{"compound": "H impurity at the (20-21) symmetric tilt boundary with [1-210] tilt axis in hexagonal close-packed Ru", "system": "one solute atom per 0.72 nm²", "method": "r²SCAN", "remark": "not checked against measurements; the host has moments that may be an artifact", "E_seg^FS (interstitial site in bulk Ru → most stable site on either fracture surface, negative = bound) [eV]": -1.01}
{"compound": "C at the Ru(0001)/O-terminated α-quartz SiO2(0001) coincidence interface", "system": "one solute atom per 0.82 nm², matched at 13:4 surface cells, rotated by 13.9°, SiO2 strained by -0.9% and -0.9%", "method": "r²SCAN", "remark": "not checked against measurements; an idealized interface, with no sites tried inside the SiO2; the fracture surfaces are metastable; the bare oxygen-rich face may have a lower form", "E_seg^FS, interstitial solute from bulk Ru to the Ru fracture surface (negative = bound) [eV]": -1.73}